Calculated properties

compound & symmetry & theory & valence-band spin splitting Δv [meV] & VB spin-splitting coefficient α [eV Å] & conduction-band spin splitting [meV] & spin-splitting coefficient αCB [eV Å] \\
\hline
CuScW₂O₈ & #15 & r2SCAN with spin–orbit coupling & 0.00 & 0.00 & 0.00 & 0.00 \\